the thermal ALD cycle TiCl₄ → purge → SiCl₄ → purge → H₂ → purge for Ti₅Si₃ on the Si/Ti-terminated (0001) surface of Ti₅Si₃ (doses: 10 Pa for 2 s then 100 Pa for 10 s then 100 Pa for 10 s, with 5 s purges) was studied in a mean-field microkinetic model on RPBE//rev-vdW-DF2 (worse than guessing on published processes) (remark: this model missed its lab check; some by-products' volatility is assumed; etching; that may be false, as this functional puts deposition too far uphill; the amount may depend on the film's assumed reach), where its net Si growth per cycle at 400 °C equals -5.6 atoms/nm² and its net Ti growth per cycle at 400 °C equals -9.4 atoms/nm². Within a mean-field microkinetic model on rev-vdW-DF2 (worse than guessing on published processes), thermal ALD of ZrSi2 on Si-terminated ZrSi2(021) (axes c < a < b) from ZrF4, then SiH2Cl2 (doses: 10 Pa for 2 s then 100 Pa for 10 s, with 5 s purges) (remark: this model missed its lab check; some by-products' volatility is assumed; no growth of ZrSi2, with solid ZrCl3 favoured; that may be false, as this functional puts deposition too far uphill; growth may be false, as a reactant would probably just condense) is found to have a net Si growth per cycle at 100 °C of 0.00 atoms/nm², a net Zr growth per cycle at 100 °C of 0.00 atoms/nm², a net Si growth per cycle at 200 °C of 0.00 atoms/nm² and a net Zr growth per cycle at 200 °C of 0.00 atoms/nm².